crystal & space group & method & result & measured \\
\hline
Rb2Sr(TeO3)2 & R-3m & r2SCAN & D$_{calc}$ 4.46 g/cm^3; energy relative to competing phases 22 meV atom⁻¹; cohesive energy 4.08 eV per atom & - \\
CsAt & Fm-3m & r²SCAN+rVV10 & D$_{calc}$ 4.74 g/cm^3; energy relative to competing phases 42 meV atom⁻¹ & - \\
ruthenium copper antimonide (Ru$_2$CuSb) & Fm$\bar{3}$m, #225 & r²SCAN+rVV10 & D$_{calc}$ 11.21 g/cm^3; energy relative to competing phases 158 meV atom⁻¹; cohesive energy 5.03 eV per atom; total DOS at the Fermi energy 1.07 per eV per atom & - \\
cesium nickel phosphide (Cs$_2$NiP) & P$\bar{3}$m1, #164 & r²SCAN+rVV10 & D$_{calc}$ 4.48 g/cm^3; cohesive energy 2.85 eV per atom; total DOS at the Fermi energy 0.40 per eV per atom & - \\
platinum zinc gallium germanide (Pt$_6$ZnGa$_8$Ge$_3$) & P$\bar{4}$m2, #115 & r2SCAN & D$_{calc}$ 10.58 g/cm^3; energy relative to competing phases 10 meV atom⁻¹; cohesive energy 4.42 eV per atom; total DOS at the Fermi energy 0.40 per eV per atom & - \\
CaMgCd$_2$ intermetallic & Fm$\bar{3}$m, #225 & r2SCAN & D$_{calc}$ 5.02 g/cm^3; energy relative to competing phases 1 meV atom⁻¹; cohesive energy 1.76 eV per atom; total DOS at the Fermi energy 0.52 per eV per atom & - \\
niobium oxide (Nb$_2$O$_5$) & C2, #5 & r2SCAN & D$_{calc}$ 4.36 g/cm^3; energy relative to competing phases -75 meV atom⁻¹; cohesive energy 6.76 eV per atom & Nb2O5 (phase not stated): density 4.47 g/cm³ (given as specific gravity), cohesive energy 6.85 eV per atom (atomization enthalpy at 298 K, from measured heats, thermochemical cycle) \\
scandium fluoride (ScF$_3$) & Pm$\bar{3}$m, #221 & r2SCAN & D$_{calc}$ 2.59 g/cm^3; energy relative to competing phases -4220 meV atom⁻¹; cohesive energy 5.92 eV per atom & density 2.5 g/cm³, cohesive energy 5.86 eV per atom (heats of formation) \\
Sn2GeSe3 & P3m1 & r²SCAN+rVV10 & D$_{calc}$ 5.91 g/cm^3; energy relative to competing phases 58 meV atom⁻¹; cohesive energy 3.52 eV per atom & - \\
ordered AlSb$_{0.5}$P$_{0.5}$ & I$\bar{4}$2d, #122 & r²SCAN+rVV10 & D$_{calc}$ 3.52 g/cm^3; cohesive energy 3.90 eV per atom & - \\
barium silver antimonide (BaAg$_4$Sb$_2$) & R$\bar{3}$m, #166 & r2SCAN & D$_{calc}$ 7.76 g/cm^3; energy relative to competing phases 18 meV atom⁻¹; cohesive energy 3.05 eV per atom; total DOS at the Fermi energy 0.12 per eV per atom & - \\
rubidium aluminum bromide (RbAlBr$_4$) & Pnma, #62 & r2SCAN & D$_{calc}$ 3.27 g/cm^3; energy relative to competing phases -110 meV atom⁻¹; cohesive energy 3.22 eV per atom & - \\
Li$_2$SnBi intermetallic & P4/mmm, #123 & PBEsol & D$_{calc}$ 6.49 g/cm^3; total DOS at the Fermi energy 0.30 per eV per atom & - \\
ThIrGe & Pnma & r2SCAN & D$_{calc}$ 13.38 g/cm^3; energy relative to competing phases 7 meV atom⁻¹; cohesive energy 6.61 eV per atom; total DOS at the Fermi energy 0.93 per eV per atom & - \\
strontium magnesium germanide (SrMg$_2$Ge$_2$) & I4/mmm, #139 & r2SCAN & D$_{calc}$ 4.00 g/cm^3; energy relative to competing phases -9 meV atom⁻¹; cohesive energy 3.12 eV per atom; total DOS at the Fermi energy 0.23 per eV per atom & - \\
CsMgBr3 & #194 & r²SCAN+rVV10 & D$_{calc}$ 4.14 g/cm^3; energy relative to competing phases -39 meV atom⁻¹; cohesive energy 3.32 eV per atom & - \\
ordered In$_{0.5}$Ga$_{0.5}$S & P6$_3$mc, #186 & r2SCAN & D$_{calc}$ 4.14 g/cm^3; energy relative to competing phases 37 meV atom⁻¹; cohesive energy 3.49 eV per atom & - \\
calcium yttrium arsenide (CaYAs$_2$) & R$\bar{3}$m, #166 & r2SCAN & D$_{calc}$ 4.49 g/cm^3; energy relative to competing phases 142 meV atom⁻¹; cohesive energy 4.40 eV per atom; total DOS at the Fermi energy 0.68 per eV per atom & - \\
sodium zirconium rhenium hydride (NaZrReH$_6$) & F$\bar{4}$3m, #216 & r2SCAN & D$_{calc}$ 6.55 g/cm^3; energy relative to competing phases 26 meV atom⁻¹; cohesive energy 3.50 eV per atom & - \\
HgTeO$_3$ & Pnma, #62 & r2SCAN & D$_{calc}$ 7.76 g/cm^3; energy relative to competing phases 30 meV atom⁻¹; cohesive energy 3.06 eV per atom & HgTeO3 (phase not stated): density 7.66 g/cm³ \\
tantalum oxide (Ta$_2$O$_5$) & C2/m, #12 & r²SCAN+rVV10 & D$_{calc}$ 7.63 g/cm^3; cohesive energy 7.52 eV per atom & Ta2O5 (rhombic): density 8.2 g/cm³, cohesive energy 7.1745 eV per atom (0 K) \\
Cs2PoSe3 & Cm & r²SCAN+rVV10 & D$_{calc}$ 5.08 g/cm^3; cohesive energy 2.88 eV per atom & - \\
AlLa$_2$SiH$_3$ & Pm, #6 & r2SCAN & D$_{calc}$ 4.93 g/cm^3; energy relative to competing phases 6 meV atom⁻¹; cohesive energy 4.01 eV per atom; total DOS at the Fermi energy 0.11 per eV per atom & - \\
calcium cobalt oxide (Ca$_3$Co$_2$O$_6$) & C2/m, #12 & r2SCAN & D$_{calc}$ 4.14 g/cm^3; energy relative to competing phases 138 meV atom⁻¹; cohesive energy 5.25 eV per atom & - \\
lithium thallium aluminum telluride (LiTlAl$_2$Te$_4$) & I422, #97 & r²SCAN+rVV10 & D$_{calc}$ 5.51 g/cm^3; energy relative to competing phases 71 meV atom⁻¹; cohesive energy 3.30 eV per atom & - \\
MgZnSe$_4$C$_4$N$_4$ & P1, #1 & r2SCAN & D$_{calc}$ 2.64 g/cm^3; energy relative to competing phases 352 meV atom⁻¹; cohesive energy 4.48 eV per atom & - \\
BiO(HCO$_2$) & P2$_1$/m, #11 & r2SCAN & D$_{calc}$ 6.17 g/cm^3; energy relative to competing phases 140 meV atom⁻¹; cohesive energy 4.54 eV per atom & - \\
lithium manganese sulfide (LiMnS$_2$) & P4/mmm, #123 & r2SCAN & D$_{calc}$ 3.35 g/cm^3; energy relative to competing phases 116 meV atom⁻¹; cohesive energy 3.73 eV per atom; total DOS at the Fermi energy 0.32 per eV per atom & - \\
Y$_2$MoO$_{12}$Se$_3$ & P$\bar{1}$, #2 & r2SCAN & D$_{calc}$ 4.92 g/cm^3; energy relative to competing phases -20 meV atom⁻¹; cohesive energy 5.15 eV per atom & - \\
MnRe4C2 & P-3m1, #164 & r2SCAN & D$_{calc}$ 16.25 g/cm^3; energy relative to competing phases 144 meV atom⁻¹; cohesive energy 6.88 eV per atom; total DOS at the Fermi energy 0.46 per eV per atom & - \\
LaLiGeS$_4$ & P2$_1$/m, #11 & r2SCAN & D$_{calc}$ 3.40 g/cm^3; cohesive energy 4.41 eV per atom & - \\
palladium beryllium silicide (PdBeSi) & F$\bar{4}$3m, #216 & r2SCAN & D$_{calc}$ 5.61 g/cm^3; cohesive energy 4.39 eV per atom; total DOS at the Fermi energy 0.354 per eV per atom & - \\